NbV5Sn2 (P-4m2) | AM05 | ΔE_mix vs. Pm-3n V3Sn and Pm-3n Nb3Sn 23.00 meV per atom